Simulation summary

r2SCAN meta-GGA predicts that trigonal ZnAgCu (P3m1, trigonal) (remark: doubtful) has a phonon-limited resistivity at 300 K of 5 μΩ cm.

r2SCAN meta-GGA gives tetragonal Fr2AsOF5 (I4mm, tetragonal) (remark: doubtful) a hole mass (harmonic mean over directions) of 2.809 m_e.

DD-RSH-CAM gives triclinic AlPO2S2 (P1, triclinic) a calculated band gap of 6.0 eV.

HSE06 hybrid DFT gives monoclinic Hf2ZrSe4S2 (Cm, monoclinic) (remark: doubtful: it includes the strain energy of another functional's geometry) an energy of mixing from Hf2ZrS6 and Hf2ZrSe6 in the Cm structure of 4.021 meV/atom.

revTPSS predicts that Ag2CdVTe4 (I-42m) has a density of states within about 0.2 eV of the Fermi level of 0.425 states/eV per atom, a spin polarisation near the Fermi level of 87.28 % and a largest spin moment on one atom of 1.373 μB.

DFT-LDA predicts that rhombohedral KIrS2 (R3m, rhombohedral) (+3% uniaxial deformation along [0001]) has a calculated band gap of 1.0 eV.

PBEsol+SOC gives trigonal CrCdInF6 (P312, trigonal) a calculated band gap of 1.7 eV.

r2SCAN meta-GGA gives hexagonal Ba2SrCl6 (P-62m, hexagonal) a volume of 28 Å³ per atom.

r2SCAN+D3(BJ) gives tetragonal RbNa2SbO4 (I-42m, tetragonal) (+3% biaxial strain parallel to (001)) an energy relative to the unstrained cell of 9.037 meV/atom and a mean in-plane stress, positive in tension of 2.835 GPa.

DFT (PBEsol) predicts that La2SbTe (R3m) has a density of states within about 0.2 eV of the Fermi level of 0.712 states/eV per atom, a mean Fermi velocity of 3.056 10⁵ m/s, a shear modulus (Hill average) of 26.98 GPa, a Young's modulus (Hill average) of 69.88 GPa, an elastic constant C11 of 78.70 GPa and an elastic constant C12 of 37.80 GPa.

HSE06+D3(BJ) gives orthorhombic CN2OS2 (P212121, orthorhombic) (at 1 GPa) a lowest optical phonon at the zone centre (negative if imaginary) of 50.81 cm⁻¹.

r2SCAN meta-GGA gives trigonal Mg2Ti4CN (P-3m1, trigonal) a lattice constant a of 3.074 Å, a lattice constant c of 14.70 Å, a density of 3.674 g/cm³ and a mean distance to the nearest neighbour of 2.337 Å.

r2SCAN meta-GGA predicts that monoclinic Gd2Si2O7 (C2/m, monoclinic) (-0.75% biaxial strain parallel to (100)) (remark: without LO-TO splitting) has a highest zone-center phonon of 1060 cm⁻¹.

HSE06 hybrid DFT predicts that tetragonal MgNa2SnS4 (I-4, tetragonal) has a calculated band gap of 3.6 eV.

GW (G0W0@PBE) predicts that ScAlN2 (R3m) (at 16 GPa) has a calculated smallest direct gap of 4.393 eV.

DFT (PBEsol) predicts that orthorhombic YMnAl2 (Cmcm, orthorhombic) has a density of states within about 0.2 eV of the Fermi level of 0.707 states/eV per atom, a spin polarisation near the Fermi level of -0.77 %, a shear modulus (Hill average) of 48.46 GPa, a Young's modulus (Hill average) of 121.7 GPa, a largest spin moment on one atom of 2.783 μB and a Poisson's ratio (Hill average) of 0.256.

r2SCAN meta-GGA gives orthorhombic ZrGeSiN4 (Imma, orthorhombic) an electron effective mass of 0.40 electron masses.

DFT (PBEsol) predicts that cubic Cu3As (Pm-3m, cubic) (remark: without LO-TO splitting) has a highest zone-center phonon of 344 cm⁻¹.

BEEF-vdW predicts that cubic MgYCuGa (F-43m, cubic) has a volume of 20 Å³ per atom.

HSE12+SOC predicts that TiZn2Ge (C2/m) has a calculated band gap of 0.0 eV.

SevenNet-0 (machine-learned potential) predicts that TlPO4 (I-4) (remark: doubtful: it relaxed to a cell whose proportions differ from the given one's by over 8%) has a lowest optical phonon at the zone centre (negative if imaginary) of 86.35 cm⁻¹.

DFT (PBEsol) gives rhombohedral RbLaTl2Br6 (R3, rhombohedral) a formation energy of -1.6 eV per atom.

MACE-MPA-0+D3(BJ) (machine-learned potential) predicts that monoclinic ordered SiSe0.5S1.5 (P21, monoclinic) has a volume of 24 Å³ per atom.

DFT-LDA predicts that orthorhombic ordered InP0.2As0.4Sb0.4 (Imm2, orthorhombic) has a calculated band gap of 0.0 eV.

DFT (PBEsol) predicts that orthorhombic AgBiSe (Pnma, orthorhombic) has a shear modulus (Hill average) of 4.55 GPa, a Young's modulus (Hill average) of 13.06 GPa, a Poisson's ratio (Hill average) of 0.436, a longitudinal speed of sound in a polycrystal of 2.327 km/s, a transverse speed of sound in a polycrystal of 0.784 km/s and an elastic Debye temperature of 85.81 K.

DFT (PBEsol) gives tetragonal TiIn (P4/mmm, tetragonal) a phonon-limited resistivity at 300 K of 16 μΩ cm.

HSE06 hybrid DFT predicts that orthorhombic Ga2AlN2P (Imm2, orthorhombic) has a calculated band gap of 1.0 eV.

r2SCAN+rVV10 predicts that tetragonal CoPd2Al3 (P4/mmm, tetragonal) has a density of states within about 0.4 eV of the Fermi level of 0.363 states/eV per atom, a spin polarisation near the Fermi level of -1.82 % and a largest spin moment on one atom of 0.800 μB.

TM gives rhombohedral ordered Sn0.4Ge0.2Si0.4 (R-3m, rhombohedral) a density of states within about 0.2 eV of the Fermi level of 0.115 states/eV per atom.

r2SCAN meta-GGA predicts that Na2SnTeO6 (R-3) has a hole mass (harmonic mean over directions) of 2.937 m_e.

r2SCAN meta-GGA gives monoclinic AgBSeS (Cc, monoclinic) a density of 4.498 g/cm³, a mean distance to the nearest neighbour of 2.082 Å, a lattice constant a of 7.780 Å, a lattice constant b of 9.256 Å, a lattice constant c of 5.351 Å and a β of the conventional cell of 118.3 °.

PET-OMat-S (machine-learned potential) predicts that V5Mo2 (R-3m) (on the lattice of Nb5Mo2) (remark: without LO-TO splitting) has a highest zone-center phonon of 167 cm⁻¹.